DFT results

In4GeSb2Se (I-42m) by LDA => cell volume per atom 31 Å3/atom
Bi2TeO6 (Cmce), +1% uniaxial strain along [010] by PBEsol => cell volume per atom 13 Å3/atom
Ti7Co (Im-3m) by HISS => cell volume per atom 16 Å3/atom
Ag5Au2 (C2/m), -2% biaxial strain in the (100) plane by r²SCAN => cell volume per atom 17 Å3/atom